Calculated properties

Compound  Space group  Functional  Remark  B0 [GPa]
Mg2Y3In  P-3m1  r²SCAN  -  51
Au5In  P4/mmm  PET-OMat-S (machine-learned potential)  -  108
Au3Ni5  I-4m2  MACE-MPA-0 (machine-learned potential)  -  160
MoFeGaC  P-3m1  GGA-PBEsol  -  204
NbNi2  Fd-3m  r²SCAN  -  227
FeIrNi6  P4/mmm  GGA-PBEsol  -  235
Li7Au2  P-31m  MACE-MPA-0 (machine-learned potential)  -  28
ordered Mg0.6Hg0.4S  I-4m2  GGA-PBEsol  -  59
SrPtZnAs2  I-4m2  PET-MAD-S 1.6 (machine-learned potential)  -  58
In2Pd6B  Fm-3m  GGA-PBEsol  -  175
SnZrBr6  C2/m  PET-OMat-S+D3(BJ) (machine-learned potential)  -  17
GeSi2C2Sn  I-4m2  PET-OMat-S (machine-learned potential)  -  113
CsRbLa2O4  P-6m2  MACE-MPA-0 (machine-learned potential)  -  62
YSc2InP  P4/mmm  SevenNet-0 (machine-learned potential)  -  72
MnFe4Ni3  C2  MEAM (force field)  -  168
CoTeI  P21/m  rev-vdW-DF2  -  32
Ti2MnPt2CoAl2  C2  PET-OMat-S (machine-learned potential)  not the ground state  177
MgAg2HfSe4  I-4  r²SCAN  -  50
Ti2N2Se  P63/mmc  GGA-PBEsol  -  166
NbAg5  P4/mmm  MACE-MPA-0 (machine-learned potential)  -  95
Sc4CoCu3  P4/mmm  HSE  -  87
NbRu2Mg  Fm-3m  r²SCAN  -  202
C9H7N3OSe  P-1  rVV10  -  15
ZnPo  F-43m  LDA  -  46
L12 NbRu3  -  MACE-MPA-0 (machine-learned potential)  -  248
Pd2AlPb3  Fmm2  PET-OMAD-S (machine-learned potential)  -  76
Al2BP2As  I-4m2  PET-OMat-S (machine-learned potential)  -  93
HfCr2AlC2  P63/mmc  GGA-PBEsol  -  172
MnFeCoNi  I-4m2  LDA  -  273
Ni5Ag4  I4/mmm  PET-OMat-S (machine-learned potential)  -  130
LuFe2CoC  P4/mmm  SevenNet-l3i5 (machine-learned potential)  doubtful: the cell is unstable against strain in DFT  212
Ti5CuAl4  P4/mmm  EAM (force field)  -  77